HSE06@PBE predicts that the (010) surface of GeSnO4 (Cmmm) (13.1 Å film) has an E_vac − E_VBM of 8.79 eV.
revTPSS predicts that the (11-20) surface of InAlPSb (R3m) (8.5 Å film) has an E_vac − E_VBM of 5.12 eV.